Simulation summary

ScTiO (P4/nmm) / PBEsol+SOC / density of states within about 0.2 eV of the Fermi level: 0.769 states/eV per atom
NiAl (P6/mmm) / SCAN / density of states within about 0.2 eV of the Fermi level: 0.349 states/eV per atom
Co2Al3 (I4/mmm) / rSCAN / density of states within about 0.2 eV of the Fermi level: 0.267 states/eV per atom / spin polarisation near the Fermi level: 53.99 % / largest spin moment on one atom: 0.746 μB
TaAs (R3m) / r²SCAN / density of states within about 0.2 eV of the Fermi level: 0.432 states/eV per atom / mean Fermi velocity: 3.294 10⁵ m/s / Drude plasma energy (mean over directions): 3.308 eV / Drude plasma energy (in the basal plane): 3.763 eV / Drude plasma energy (along c): 2.124 eV / resistivity times mean free path, ρλ (mean over directions): 19.40 10⁻¹⁶ Ω m²
BaCu4As2 (Cmmm), +2.4% biaxial strain in (100), no Poisson relaxation / LDA / density of states within about 0.2 eV of the Fermi level: 0.373 states/eV per atom
Pt2Si (I4/mmm), +2.4% biaxial strain in (100), no Poisson relaxation / BLYP / density of states within about 0.2 eV of the Fermi level: 0.264 states/eV per atom / mean Fermi velocity: 10.41 10⁵ m/s / energy relative to the unstrained cell: 18.17 meV/atom / mean in-plane stress, positive in tension: 6.825 GPa
NbSe (P63/mmc) / r²SCAN / density of states within about 0.2 eV of the Fermi level: 0.729 states/eV per atom / mean Fermi velocity: 4.990 10⁵ m/s
MoGeO2 (R-3m), -1% uniaxial strain along [11-20] / GGA-PBEsol (remark: doubtful) / density of states within about 0.2 eV of the Fermi level: 0.333 states/eV per atom
Al4NAs2Bi (I-4) / LDA / density of states within about 0.2 eV of the Fermi level: 0.120 states/eV per atom / shear modulus (Hill average): 42.74 GPa / Young's modulus (Hill average): 109.4 GPa / elastic constant C11: 123.6 GPa / elastic constant C12: 61.90 GPa / elastic constant C13: 64.73 GPa
Nb3Au2 (I4/mmm) / r²SCAN-L / density of states within about 0.2 eV of the Fermi level: 0.702 states/eV per atom
Nb5Mo (Cmmm), -2.4% uniaxial strain along [010] / HSE (remark: doubtful: differences from other cells or methods may come from unequal k-meshes, smearings or other settings) / density of states within about 0.2 eV of the Fermi level: 0.955 states/eV per atom / energy relative to the unstrained cell: 3.432 meV/atom / uniaxial stress, positive in tension: -1.731 GPa
PtGeSi (P-62m) / optB88-vdW / density of states within about 0.2 eV of the Fermi level: 0.368 states/eV per atom